Calculated properties

MnGeTeO6 (space group P-31c), at 300 K
functional: r²SCAN+U
median v_g of heat-carrying phonons along the κ_max direction: 2.9 km/s
median phonon lifetime (heat-carrying modes, κ_max direction): 12 ps